First-principles data

L12 Mg3In (Pm-3m) by r²SCAN (remark: not checked against measurements) -> combined area of the spin-up and spin-down Fermi surfaces 31.7 Å⁻², average Fermi velocity 12.0 ×10⁵ m/s, density of states at the Fermi level 0.376 states/(eV atom)
ScRh₃ (Pm-3m) by r²SCAN (remark: not checked against measurements) -> combined area of the spin-up and spin-down Fermi surfaces 40.9 Å⁻², average Fermi velocity 5.47 ×10⁵ m/s, density of states at the Fermi level 0.900 states/(eV atom)
LuPdIn (P-62m) by RPBE (remark: not checked against measurements) -> combined area of the spin-up and spin-down Fermi surfaces 19.8 Å⁻², average Fermi velocity 4.88 ×10⁵ m/s, density of states at the Fermi level 0.749 states/(eV atom)
NbIr (Pmma) by TASK (remark: not checked against measurements; the lattice has imaginary phonons at 295 K in one or more functionals) -> combined area of the spin-up and spin-down Fermi surfaces 36.9 Å⁻², average Fermi velocity 5.69 ×10⁵ m/s, density of states at the Fermi level 0.717 states/(eV atom)
B19 MoRh by LAK (remark: not checked against measurements; the lattice has imaginary phonons at 295 K in one or more functionals) -> combined area of the spin-up and spin-down Fermi surfaces 48.8 Å⁻², average Fermi velocity 6.38 ×10⁵ m/s, density of states at the Fermi level 0.738 states/(eV atom)
ZrNiGa (P-62m) by LAK (remark: not checked against measurements; the lattice has imaginary phonons at 295 K in one or more functionals) -> combined area of the spin-up and spin-down Fermi surfaces 12.0 Å⁻², average Fermi velocity 4.51 ×10⁵ m/s, density of states at the Fermi level 0.263 states/(eV atom)
A15 Mo₃Al (Pm-3n) by RPBE (remark: not checked against measurements) -> combined area of the spin-up and spin-down Fermi surfaces 20.9 Å⁻², average Fermi velocity 4.80 ×10⁵ m/s, density of states at the Fermi level 0.459 states/(eV atom)
Heusler Ni2HfAl (Fm-3m) by TASK (remark: not checked against measurements) -> combined area of the spin-up and spin-down Fermi surfaces 32.5 Å⁻², average Fermi velocity 4.74 ×10⁵ m/s, density of states at the Fermi level 0.616 states/(eV atom)
LiIrIn₂ (Fm-3m) by r²SCAN (remark: not checked against measurements) -> combined area of the spin-up and spin-down Fermi surfaces 31.4 Å⁻², average Fermi velocity 9.92 ×10⁵ m/s, density of states at the Fermi level 0.350 states/(eV atom)
Ru₂B₃ (P6₃/mmc) by LAK (remark: not checked against measurements) -> combined area of the spin-up and spin-down Fermi surfaces 20.7 Å⁻², average Fermi velocity 7.36 ×10⁵ m/s, density of states at the Fermi level 0.183 states/(eV atom)
β-zirconium monosilicide (Cmcm) by r2SCAN+SOC (remark: not checked against measurements) -> combined area of the spin-up and spin-down Fermi surfaces 12.9 Å⁻², average Fermi velocity 6.33 ×10⁵ m/s, density of states at the Fermi level 0.241 states/(eV atom)
MnP-type iridium monosilicide by r2SCAN+SOC (remark: not checked against measurements; the lattice has imaginary phonons at 295 K in one or more functionals) -> combined area of the spin-up and spin-down Fermi surfaces 17.6 Å⁻², average Fermi velocity 4.71 ×10⁵ m/s, density of states at the Fermi level 0.338 states/(eV atom)
Al₄Ca (I4/mmm) by r2SCAN+SOC (remark: not checked against measurements) -> combined area of the spin-up and spin-down Fermi surfaces 15.8 Å⁻², average Fermi velocity 8.50 ×10⁵ m/s, density of states at the Fermi level 0.274 states/(eV atom)
Li2MgIn (Fm-3m) by GGA-PBEsol (remark: not checked against measurements) -> combined area of the spin-up and spin-down Fermi surfaces 27.0 Å⁻², average Fermi velocity 10.1 ×10⁵ m/s, density of states at the Fermi level 0.307 states/(eV atom)
CaNi₂Ge₂ (I4/mmm) by r²SCAN (remark: not checked against measurements) -> combined area of the spin-up and spin-down Fermi surfaces 31.2 Å⁻², average Fermi velocity 5.71 ×10⁵ m/s, density of states at the Fermi level 0.582 states/(eV atom)
CaNi₂Si₂ (I4/mmm) by HSE06 (remark: not checked against measurements; this method has a lower state, which isn't used) -> combined area of the spin-up and spin-down Fermi surfaces 32.6 Å⁻², average Fermi velocity 7.45 ×10⁵ m/s, density of states at the Fermi level 0.426 states/(eV atom)
Al (Fm-3m) by GGA-PBEsol (remark: not checked against measurements) -> combined area of the spin-up and spin-down Fermi surfaces 60.7 Å⁻², average Fermi velocity 15.9 ×10⁵ m/s, density of states at the Fermi level 0.404 states/(eV atom)
tetragonal WSi2 (I4/mmm) by HSE06 (remark: not checked against measurements) -> combined area of the spin-up and spin-down Fermi surfaces 5.43 Å⁻², average Fermi velocity 8.70 ×10⁵ m/s, density of states at the Fermi level 0.0524 states/(eV atom)
MgCu₂ (Fd-3m) by LAK (remark: not checked against measurements) -> combined area of the spin-up and spin-down Fermi surfaces 39.1 Å⁻², average Fermi velocity 9.71 ×10⁵ m/s, density of states at the Fermi level 0.386 states/(eV atom)
ZrMo₂ Laves phase by RPBE (remark: not checked against measurements) -> combined area of the spin-up and spin-down Fermi surfaces 25.3 Å⁻², average Fermi velocity 5.89 ×10⁵ m/s, density of states at the Fermi level 0.548 states/(eV atom)
L12 ZrRh₃ by TASK (remark: not checked against measurements) -> combined area of the spin-up and spin-down Fermi surfaces 42.2 Å⁻², average Fermi velocity 5.85 ×10⁵ m/s, density of states at the Fermi level 0.791 states/(eV atom)
nickel monosilicide (Pmmn), with b the longer of the a and b axes by r2SCAN+SOC (remark: not checked against measurements) -> combined area of the spin-up and spin-down Fermi surfaces 22.6 Å⁻², average Fermi velocity 7.12 ×10⁵ m/s, density of states at the Fermi level 0.252 states/(eV atom)
RhPb (P6/mmm) by RPBE (remark: not checked against measurements; the lattice has imaginary phonons at 295 K in one or more functionals) -> combined area of the spin-up and spin-down Fermi surfaces 19.1 Å⁻², average Fermi velocity 7.44 ×10⁵ m/s, density of states at the Fermi level 0.374 states/(eV atom)
Pt₂CdZn (P4/mmm) by RPBE (remark: not checked against measurements) -> combined area of the spin-up and spin-down Fermi surfaces 25.3 Å⁻², average Fermi velocity 11.3 ×10⁵ m/s, density of states at the Fermi level 0.255 states/(eV atom)